## Y2ScInF12 in I-42m, no. 121
PBEsol results
remark: doubtful: the cell and its end members may not have kept one structure
energy relative to the composition-weighted average of YScF6 and YInF6 in their C2 forms: -2.793 meV/atom